Calculated properties

compound  symmetry  system  method  result  lab value
ordered KBr0.5Cl2.5  P21/c  -  r²SCAN+rVV10  magnetic moment 0.00 μ_B/atom  -
CsKO (cesium potassium oxide)  P21/c  -  r2SCAN  atomic volume 27.9 Å^3/atom  -
TaBe2  P6/mmm  -  r2SCAN  theoretical density 9.70 g/cc; cohesive energy of the solid 5.41 eV/atom; density of states at the Fermi level 0.303 per eV per atom  TaBe2 (Fd-3m): density = 9.577 g/cm³ (X-ray density)
AlSnF5  P4  -  a switching path (energies and Berry phases in r²SCAN)  ideal switching field 27.6 MV/cm  -
Cs2PbHgBr6 (cesium lead mercury bromide)  Fm-3m  -  r²SCAN+rVV10, averaged at 300 K  avg. m_h* 0.45 m_0  -
PbZn19Sn2S19 (lead zinc tin sulfide)  P3m1  -  r2SCAN  atomic volume 20.6 Å^3/atom  -
Lu2C2Te  C2/m  -  r²SCAN+rVV10  fraction of incident solar radiation absorbed by a flat surface 57 %; plasmonic quality factor −ε_1/ε_2 at 633 nm 0.00; reflectance at 633 nm 36 %  -
AlN (aluminum nitride)  P63/mmc  -  HSE06  computed band-gap energy 6.33 eV  AlN (wurtzite, P63mc): band gap = 6.23 eV
BeP2O6  I41/a  -  r²SCAN+rVV10  theoretical density 2.20 g/cc; decomposition energy ΔE_d (compound minus competing phases) 44 meV/atom; cohesive energy of the solid 5.61 eV/atom  -
Pd3CdPbS2 (palladium cadmium lead sulfide)  R-3m  -  r2SCAN  atomic volume 19.8 Å^3/atom  -
TiNb2 intermetallic  C2/m  -  isotropic Eliashberg theory in r²SCAN  isotropic Eliashberg T_c 13.1 K  TiNb2 (Im-3m): superconducting temperature = 9.3 K
Ti5N4H  I4/m  -  PBEsol  magnetic moment 0.00 μ_B/atom  -
BaHg2 intermetallic  Imma  -  r²SCAN+rVV10, for the best-conducting or the mean polarisation  lowest plasmon energy ħω_p (highest-conductivity or averaged polarization) 6.71 eV  -
AgCdI3 (silver cadmium iodide)  Cc  element: Ag  r²SCAN, harmonic  r2SCAN rms vibrational amplitude of Ag per Cartesian direction at 298 K 0.252 Å  -
InSiTe3  P-31m  -  HSE06  computed minimum direct band gap 1.19 eV  -
LiBrO3·H2O  P1  wavelength: 532  crystal optics for second-harmonic generation (r²SCAN's bands, shifted to HSE06's gap)  birefringence (λ = 532 nm) 0.164; shortest phase-matched second-harmonic wavelength 233 nm  -
MgGa2As3H3Se  Cmc21  -  r2SCAN  computed minimum direct band gap 1.80 eV  -
Na2HfF6 (sodium hafnium fluoride)  P-3m1  -  r2SCAN  theoretical density 4.37 g/cc; decomposition energy ΔE_d (compound minus competing phases) 117 meV/atom; cohesive energy of the solid 5.08 eV/atom  -
Sc(SCN)S  P21/m  -  r²SCAN+rVV10  atomic volume 22.2 Å^3/atom  -
MgBe2F6 (magnesium beryllium fluoride)  C2  -  r²SCAN, of the electrons alone, at long wavelengths  index of refraction (n) 1.316; optical birefringence 0.004  -
TeSeO4  P-4  -  r2SCAN  magnetic moment 0.00 μ_B/atom  -
TlHgTaF6  F-43m  -  HSE06  computed band-gap energy 4.42 eV  -
Lu2S  R-3m  -  r2SCAN  atomic volume 23.2 Å^3/atom  -
BaMgSi (barium magnesium silicide)  P4/nmm  -  r²SCAN+rVV10  theoretical density 3.75 g/cc; decomposition energy ΔE_d (compound minus competing phases) -94 meV/atom; cohesive energy of the solid 3.44 eV/atom; density of states at the Fermi level 0.09 per eV per atom  density = 3.76 g/cm³ (anti-PbFCl type, from cell volume, X-ray)
alpha-Zn3P2  -  -  r2SCAN  computed band-gap energy 0.68 eV  band gap = 1.5 eV
cubic Laves phase MgZn2  -  wavelength: 250, thickness: 10  PBEsol, for the best-conducting or the mean polarisation  lowest plasmon energy ħω_p (highest-conductivity or averaged polarization) 11.68 eV  -
ScRu2Sn intermetallic  Fm-3m  -  r2SCAN  ρ(300 K) 31.9 micro-ohm cm  -
KHoS2 (potassium holmium sulfide)  P63/mmc  -  r²SCAN+rVV10  decomposition energy ΔE_d (compound minus competing phases) 5 meV/atom  -
PbV2O6  C2/m  -  G0W0@r²SCAN (with r²SCAN's spin-orbit coupling added)  computed min. direct gap (G0W0, incl. SOC) 2.97 eV; computed minimum direct gap minus fundamental gap from G0W0 with spin-orbit coupling 0.01 eV  -
Ac2IrTl4In4  P4/mmm  -  PBEsol  ω_ln 6.4 meV; London magnetic penetration depth of the defect-free crystal 56 nm; coherence length ξ of the defect-free superconductor 3472 nm; λ_ep⟨(ħω)²⟩ 30 meV²  -
ZnP2 (zinc phosphide)  Pna21  -  r²SCANh  computed band-gap energy 2.19 eV  ZnP2 (β): band gap = 1.6 eV (single crystal, direct, forbidden transition, E perpendicular to c, optical absorption)
YAgO2  R-3m  -  HSE06, of the electrons alone, at long wavelengths  optical birefringence 0.050; index of refraction (n) 2.046  -